Ga-Zn-O in the amorphous phase (Ga:Zn at. ratio 1:2), O atom (bonded to 2 Ga and 1 Zn at 1.87 to 2.03 Å), quenched, defect-free, sample ID 1
functional: r²SCAN with semicore states
remark: such values missed their lab check; a learned potential made the glass
¹⁷O quadrupole coupling C_Q (eQV_zz/h): -4.18 MHz

the gas-phase dissociation WF5(NHtBu)⁺ → WF5⁺ + NHtBu
functional: ωB97M-V//ωB97X-D3(BJ)
remark: not checked against measurements; the ion is at best metastable
dissociation energy (T = 0 K): 2.99 eV

gas-phase ion-pair dissociation e⁻ + CBr3I → CBr3⁺ + I⁻ + e⁻
functional: ωB97M-V//ωB97X-D3(BJ)
remark: not checked against measurements
0 K thermochemical limit for the reaction: 6.46 eV

gas-phase reaction Ti(allyl)Cl3 → TiCl3 + allyl
functional: ωB97M-V//PBE0-D3(BJ)
remark: not checked against measurements; unsure, as CCSD(T) disagrees
bond dissociation enthalpy at 298 K: 158.4 kJ/mol
Gibbs free energy of reaction at 298 K and 1 bar: 107 kJ/mol
Gibbs free energy of reaction at 500 K and 1 bar: 72 kJ/mol
Gibbs free energy of reaction at 700 K and 1 bar: 38 kJ/mol

reaction Ru(Me-amd)2* + O* → Ru(CH3NC(CH3)NCH2)(Me-amd)* + OH* on Ru(0001), Me-amd: N,N'-dimethylacetamidinate
functional: harmonic transition-state theory on r²SCAN+rVV10//rev-vdW-DF2
remark: the same calculation in rev-vdW-DF2 missed its lab check on barriers
common logarithm of the rate constant of the forward reaction in s⁻¹ per site, at 200 °C and unit coverages: -2.3
common logarithm of the rate constant of the forward reaction in s⁻¹ per site, at 300 °C and unit coverages: 0.4
common logarithm of the rate constant of the forward reaction in s⁻¹ per site, at 400 °C and unit coverages: 2.2
log₁₀(k_−1/s⁻¹), reverse step, per site with θ = 1 for each reacting adsorbate, T = 300 °C: 2.6

superlattice of alternating (111) layers of perovskite SrTiO3 and LaScO3, 1 and 1 cation planes in turn, stress-free, space group Pc, pseudocubic axes a ≤ b ≤ c
functional: PBEsol on r²SCAN+rVV10 geometries
remark: not checked against measurements
a-axis Born effective charge averaged over the O atoms: -2.88 e
mean Born charge of oxygen in the b direction: -2.91 e
mean Z*_cc(O): -2.91 e

wurtzite GaN (P63mc), Co on Ga's site, charge -1, 3 unpaired electrons
functional: HSE06
minimum principal value of the onsite force-constant tensor Φ_ii of the cobalt atom: 12.6 eV/Å²
intermediate principal value of the onsite force-constant tensor Φ_ii of the cobalt atom: 13.1 eV/Å²
maximum principal value of the onsite force-constant tensor Φ_ii of the cobalt atom: 13.1 eV/Å²

gaseous AlO2, name: aluminium dioxide
functional: ωB97M-V without VV10//ωB97X-D3(BJ)
permanent dipole moment: 3.38 D

ZB InAs, In-site Ti, charge state +1, free-carrier scattering neglected, defect concentration 1 × 10²⁰ cm⁻³
functional: r²SCAN + T-matrix and Boltzmann transport
remark: this method missed its lab check on dopants that give free carriers; the defect's scattering is probably a little low; the host's gap nearly or wholly closes in this functional
phononic thermal conductivity k_ph at 200 K: 22.6 W/mK
phononic thermal conductivity k_ph at 400 K: 12.2 W/mK
phononic thermal conductivity k_ph at 600 K: 8.10 W/mK

amorphous InGaZnO4 of low density (5.24 g/cm³), O atom (bonded to 2 In, 1 Ga and 1 Zn; to 2 In and 2 Zn without the defect; 2.02 Å from the defect) at an O vacancy holding one H (charge +1; as H on metal; the missing O was bonded to 2 In and 1 Ga; nearest metals In at 2.0 Å, Ga at 2.0 Å, In at 2.1 Å, Ga at 3.0 Å and In at 3.5 Å)
functional: r2SCAN
remark: such values missed their lab check; a learned potential made the glass
¹⁷O quadrupole coupling C_Q (eQV_zz/h): 2.66 MHz
electric-field-gradient (EFG) asymmetry η: 0.59

gaseous [AlMe2(NH2)]2
functional: PBE0-D3(BJ)
permanent dipole moment: 0.02 D
HOMO energy level: -7.29 eV
theoretical HOMO–LUMO gap: 6.76 eV
zero-point vibrational energy: 520.8 kJ/mol
S⦵(298 K): 483 J/(mol K)
calculated harmonic wavenumber of the strongest IR absorption band: 817 cm^-1

pair of neutral Ta and Re atoms in vacuum, lowest electronic state found, head-on collision, vs. center-of-mass energy
functional: scalar-relativistic PBE0
remark: not checked against measurements; lacks spin-orbit coupling, which matters here
internuclear separation at closest approach for E = 1 eV: 1.692 Å
internuclear separation at closest approach for E = 3 eV: 1.648 Å
internuclear separation at closest approach for E = 10 eV: 1.543 Å
internuclear separation at closest approach for E = 30 eV: 1.393 Å
internuclear separation at closest approach for E = 100 eV: 1.184 Å

TS geometry for migration of atomic boron into the CoSi2(111) surface terminated by Si, 2.0 boron atoms nm⁻², on the path linking the energetically preferred shallow (≤ 2.58 Å) and deeper (2.58–5.16 Å) subsurface positions
functional: rev-vdW-DF2
maximum atomic displacement d_max in the host: 0.36 Å
energy cost of distorting the host lattice: 1.28 eV

CH3C(CH)CH2(ads) → CH2C(CH)CH2(ads) + H(ads) on IrAl(110) with mixed Al/Ir termination
functional: rev-vdW-DF2
TS C···H distance (bond cleavage): 1.60 Å
magnitude of the imaginary vibrational wavenumber at the saddle point, slab kept rigid: 841 cm^-1
total net Bader charge of the adsorbed species in the TS geometry: -0.70 e
zero-point energy contribution to the forward activation barrier: -0.18 eV

fluorinated rutile SnO2(110) surface with F coverage of 9.3 nm⁻², reaction Sn(CH3)* + F* + Al(CH3)3(g) → Sn(CH3)2* + AlF(CH3)2(g) at a top Sn atom (originally bonded to 5 O and 1 F), 1.29 nm^2 surface supercell
functional: RPBE//r²SCAN+rVV10
remark: not checked against measurements; a state may be metastable; sensitive to the slab's thickness
ligand uptake energy (negative = exothermic): 0.03 eV

GaAs (F-43m), As primary knock-on atom (PKA), 144-atom cell, T = 0 K, struck atom bound to 4 Ga atoms, initial momentum tilted about 3° from [100] and 52° from the direction of a bonding partner, Ga atom 4.3 Å forward along the recoil axis at a lateral offset of 1.9 Å
functional: r²SCAN molecular dynamics
remark: not checked against measurements; from the kinematics of one head-on collision with a free atom
E_min of H ions to transfer E_d (any surviving defect): 239 eV
E_min of He ions to transfer E_d (any surviving defect): 64.9 eV
E_min of B ions to transfer E_d (any surviving defect): 28.4 eV
E_min of F ions to transfer E_d (any surviving defect): 19.4 eV
E_min of Ar ions to transfer E_d (any surviving defect): 13.8 eV
E_min of As ions to transfer E_d (any surviving defect): 12.5 eV

gaseous IrH2, name: iridium dihydride
functional: ωB97X-D3(BJ)
iridium–hydrogen distance (centre to ligand): 1.543 Å
θ_H-Ir-H: 90 degrees

amorphous oxide with a metal composition of In:Ga:Zn = 1:2:1, O atom (bonded to 1 In, 1 Ga and 2 Zn; 3.37 Å from the defect) at an O vacancy (charge 0; the missing O was bonded to 2 Ga and 1 Zn; nearest metals Ga at 1.5 Å, Ga at 1.6 Å, Zn at 2.1 Å, Zn at 3.4 Å and Ga at 3.5 Å)
functional: r2SCAN
remark: such values missed their lab check; a learned potential made the glass; the sign means little, as η is near 1
¹⁷O quadrupole coupling C_Q (eQV_zz/h): -2.01 MHz
electric-field-gradient (EFG) asymmetry η: 0.95

an isolated pair of neutral P and Hg atoms, lowest electronic state found, relative to the separate atoms
functional: scalar-relativistic LDA
remark: not checked against measurements
E_int at R = 0.25 Å: 11067.7 eV
E_int at R = 0.3 Å: 7089.8 eV
E_int at R = 0.35 Å: 4773.9 eV
E_int at R = 0.4 Å: 3323.1 eV
E_int at R = 0.45 Å: 2360.9 eV
E_int at R = 0.5 Å: 1711.8 eV

P4mm PbZr0.5Ti0.5O3(001) slab between two SrO-terminated SrNbO3(001) electrodes held at the same potential, 17 cation planes thick, ending in (Zr,Ti)O2, ordered alloy, cubic perovskite SrNbO3 strained to fit the film, abrupt single-domain model, planes counted from the interface that the polarization points away from
functional: r²SCAN+rVV10
remark: not checked against measurements
out-of-plane polar displacement of cations relative to anions in cation layer 1: 0.37 Å
out-of-plane polar displacement of cations relative to anions in cation layer 2: 0.43 Å
out-of-plane polar displacement of cations relative to anions in cation layer 3: 0.33 Å
out-of-plane polar displacement of cations relative to anions in cation layer 4: 0.44 Å
out-of-plane polar displacement of cations relative to anions in cation layer 5: 0.33 Å
out-of-plane polar displacement of cations relative to anions in cation layer 6: 0.44 Å

pair of neutral Ga and Os atoms in vacuum, for the lowest state found, signed by the polarity of the osmium end
functional: scalar-relativistic r²SCAN
dipole moment function μ(R) at R = 0.8 Å: 1.62 D
dipole moment function μ(R) at R = 0.9 Å: 1.47 D
dipole moment function μ(R) at R = 1 Å: 1.23 D
dipole moment function μ(R) at R = 1.1 Å: 1.04 D
dipole moment function μ(R) at R = 1.2 Å: 0.97 D
dipole moment function μ(R) at R = 1.3 Å: 0.97 D

SiO2/Si3N4 stack, N atom (bonded to 3 Si at 1.69 to 1.78 Å; 2.9 Å from the defect's centre; 6.5 Å into the amorphous Si3N4 from the interface) at an N vacancy (charge -1; 4.6 Å into the amorphous Si3N4 from the interface) in a stack
functional: r²SCAN ΔSCF on HSE06 geometries
remark: atoms' shifts narrowly missed their lab check; one small model of the interface
N 1s BE shift (reference: mean peak position inside the amorphous Si3N4, defect absent): -1.34 eV

gas-phase ion-pair formation e⁻ + 1,3-C4F6 → CF2CFCFCF⁺ (rearranged) + F⁻ + e⁻, parent molecule: hexafluoro-1,3-butadiene
functional: ωB97M-V//ωB97X-D3(BJ)
remark: not checked against measurements
0 K thermochemical limit for the reaction: 9.19 eV

bare α-Al2O3(0001), recoil ejection of Al from the surface, kick 25° from the outward normal at a random open azimuth to the Al atom, which has 3 Al-O bonds to the surface and is outermost, 1.37 nm² cell at 0 K
functional: r2SCAN
remark: not checked against measurements
single-point removal energy of neutral Al with no geometry optimization: 14.37 eV